Simulation summary

| crystal | space group | case | functional | remark | result |
|---|---|---|---|---|---|
| La4O2Te3S | #8 | - | r2SCAN+D3(BJ) | doubtful: it includes the strain energy of another functional's geometry | energy of mixing from La2OS2 and La2OTe2 in the Ibam structure 40.96 meV/atom |
| Cs3La3S3Te2Se | Cm | - | HISS | doubtful | electron effective mass 0.52 electron masses |
| Au2PtCa | #123 | - | HSE06 hybrid DFT | - | volume 18 Å³ per atom |
| 2H-niobium diselenide | #194 | +1.5% (0001) biaxial strain | r2SCAN+D3(BJ) | - | density of states within about 0.2 eV of the Fermi level 0.973 states/eV per atom; energy relative to the unstrained cell 6.283 meV/atom; mean in-plane stress, positive in tension 2.792 GPa |
| magnesium telluride (MgTe) | #136 | under an applied pressure of 1.5 GPa | r2SCAN meta-GGA | - | change in volume -4.223 % |
| CdAs2PbO6 | #146 | at the lattice parameters of CdSb2PbO6 | DSH | - | calculated smallest direct gap 3.224 eV |
| GaAuLaSr | #216 | at the lattice parameters of CaLaAuGa | r2SCAN meta-GGA | without LO-TO splitting | highest zone-center phonon 145 cm⁻¹ |
| CuAu2Mo | #123 | - | PET-OMat-S (machine-learned potential) | - | formation energy 0.1 eV per atom |
| Co4Ir3Ni | #21 | - | HSE06 hybrid DFT | doubtful: the cell isn't fully relaxed | volume 13 Å³ per atom |
| barium orthosilicate (Ba2SiO4) | #70 | at the lattice parameters of Sr2SiO4 | DFT-LDA | - | calculated band gap 4.4 eV |
| TiF | R-3m | +2% biaxial strain in the (0001) plane | r2SCAN+D3(BJ) | - | lowest optical phonon at the zone centre (negative if imaginary) 155.0 cm⁻¹ |
| CuAuZr2 | #65 | - | HSE03 | - | volume 19 Å³ per atom |
| Zr2Ti2Ru | R-3m | - | DFT (PBEsol) | - | bulk modulus 134 GPa |
| TeSe2 | #5 | -1.6% strain applied along the [010] axis | rVV10 | doubtful: it relaxed to a cell whose proportions differ from the given one's by over 8% | lowest optical phonon at the zone centre (negative if imaginary) 96.65 cm⁻¹ |
| Ge2As2Te5 | #164 | - | r2SCAN meta-GGA | - | calculated band gap 0.3 eV |
| Au2ThNa2Se4 | #12 | - | r2SCAN meta-GGA | doubtful: the gap is so narrow that the bands may be inverted | electron effective mass 0.17 electron masses |
| BiEr2O2 | #139 | at the lattice parameters of La2BiO2 | HSE06 hybrid DFT | - | calculated band gap 0.0 eV |
| Au4Ca2Ba2As3P | #8 | - | PET-OMAD-S (machine-learned potential) | - | volume 24 Å³ per atom |
| GaAg2ScS4 | #82 | - | HSE06 hybrid DFT | - | volume 23 Å³ per atom |
| KNaTe | #189 | - | r2SCAN meta-GGA | - | electron effective mass 0.24 electron masses |
| Zr3Ca2O8 | #12 | - | r2SCAN meta-GGA | - | calculated band gap 4.3 eV |
| ZnFe2MnN | #123 | - | optB88-vdW | - | density of states within about 0.2 eV of the Fermi level 0.858 states/eV per atom; spin polarisation near the Fermi level -26.79 %; largest spin moment on one atom 1.469 μB |
| Al4SiGe3P4 | #8 | - | DFT (PBEsol) | - | hole mass (harmonic mean over directions) 0.208 m_e; shear modulus (Hill average) 46.69 GPa; Young's modulus (Hill average) 117.6 GPa; highest zone-centre vibration of the computed cell 434.1 cm⁻¹; energy of mixing from AlSiP and AlGeP in the R3m structure 8.398 meV/atom; Poisson's ratio (Hill average) 0.259 |
| α-titanium | - | - | MEAM (force field) | without LO-TO splitting | highest zone-center phonon 257 cm⁻¹ |
| BeCd4S5 | I-4 | at 2 GPa | r2SCAN meta-GGA | - | lattice constant a 8.833 Å; lattice constant c 5.643 Å; density 4.669 g/cm³; mean distance to the nearest neighbour 2.311 Å |
| CoZrMg | #63 | under an applied pressure of 9 GPa | PET-OMat-S (machine-learned potential) | - | lowest optical phonon at the zone centre (negative if imaginary) 99.20 cm⁻¹ |
| InCuPt2 | #225 | - | BEEF-vdW | - | volume 16 Å³ per atom |
| Sn2Si3 | #44 | at the lattice parameters of Ge2Si3 | r2SCAN meta-GGA | - | calculated band gap 0.0 eV |
| NaRbGe2H6 | #6 | - | r2SCAN meta-GGA | - | static dielectric constant 8 |
| Ga2Ag2SSe3 | #5 | -0.8% (001) biaxial strain | SevenNet-0 (machine-learned potential) | without LO-TO splitting | highest zone-center phonon 295 cm⁻¹ |
| Mg4Rb2KCsP4 | #107 | - | PET-OMat-S (machine-learned potential) | - | formation energy -0.6 eV per atom |
| Cd2Cu2KCsS4 | #35 | - | DFT (PBEsol) | - | formation energy -0.7 eV per atom |